First-principles data

formula & space group & method & lattice parameter a [Å] & experiment \\
\hline
RhSb3 & Im-3 & vdW-DF3-opt2 & 9.327 & a = 9.232 Å (CoAs3 type) \\